DFT results

ScVB<sub>2</sub>(100) surface (Pmn2<sub>1</sub>, orthorhombic), 4.6 Å film by PBEsol => workfunction 3.6 eV
ordered Sb<sub>2</sub>Se<sub>0.5</sub>S<sub>2.5</sub> (Cm, monoclinic), freestanding sheet, 1 layer by PBE+D3(BJ) (remark: doubtful) => VBM depth below vacuum 5.6 eV
Hf3W3Mo2N8 (Pm) by PET-OMat-S (machine-learned potential) => compression modulus 318 GPa
monoclinic InGaO<sub>3</sub> (C2/m, monoclinic) by PBEsol => average distance from In to its 6 nearest neighbors 2.176 Å
TaW<sub>2</sub>N<sub>3</sub> (P-6m2, hexagonal), neutral nitrogen interstitial (N<sub>i</sub>), 24-atom cell by PBE => average DOS within approximately ±0.4 eV of the Fermi level 0.383 states/eV per atom
PtCu2 (I4/mmm), neutral Pt-on-Cu antisite, 27-atom cell, Pt-rich by r2SCAN => formation energy E<sub>f</sub> -0.2 eV
MgHfB<sub>4</sub> (Pmmm, orthorhombic), neutral antisite magnesium on the hafnium sublattice (MgHf), 24-atom cell by r2SCAN => average DOS within approximately ±0.4 eV of the Fermi level 0.174 states/eV per atom
Ge2Sc2S5 (P-3m1), sheet, 1 layer by rev-vdW-DF2 => avg. NN distance r<sub>NN</sub> 2.596 Å, thickness t measured between outermost atomic centres 12.14 Å, a 3.761 Å
ordered In<sub>0.5</sub>Ga<sub>0.25</sub>Al<sub>0.25</sub>As(010) surface (Cm, monoclinic), 4.2 Å film by HSE06@PBE => E<sub>vac</sub> − E<sub>CBM</sub> 3.4 eV
InAl4Sb5 (R3m) by PET-OMat-S (machine-learned potential) => lowest Γ-point phonon frequency excluding acoustic modes (imaginary reported as negative) 29.16 cm-1
VGe3 (Pm-3n), neutral V vacancy, 32-atom cell, V-rich by PET-OMat-S (machine-learned potential) => formation energy E<sub>f</sub> 0.8 eV
InGaAsN (Pmc2<sub>1</sub>, orthorhombic) by r2SCAN (remark: doubtful: it includes the strain energy of another functional's geometry) => formation energy -0.3 eV/atom
Fe<sub>2</sub>O<sub>3</sub>(0001) surface (R-3c, rhombohedral), 4.4 Å film by PBEsol (remark: doubtful) => avg. NN distance r<sub>NN</sub> 1.781 Å, separation of the film's two opposite outermost atomic planes 3.156 Å, shortest interatomic distance 1.758 Å
ordered Cd<sub>0.5</sub>Mg<sub>0.5</sub>S<sub>0.5</sub>Se<sub>0.5</sub>(11-20) surface (P3m1, trigonal), 4.2 Å film by PBE => calculated bandgap 2.9 eV
rock-salt ZrN(110) surface (Fm-3m, cubic), 6.4 Å film by PBEsol => workfunction 3.0 eV [lab value: ZrN (Fm-3m): work function 3.9 eV]
body-centered cubic Mo(111) surface, 8.1 Å film by PBE (remark: doubtful: it includes the strain energy of another functional's geometry) => surface energy γ 3.1 J/m² [lab value: Mo (bcc, Im-3m): mean surface energy 2.2 J/m²]